Computed values

r²SCAN run on Ba2RhTaO6 [Fm-3m] (remark: doubtful) finished: hole eff. mass (directional harmonic avg.) = 2.112 mₑ
rev-vdW-DF2+U run on tetragonal Lu2WO6 [No. 121] (remark: doubtful) finished: hole eff. mass (directional harmonic avg.) = 1.993 mₑ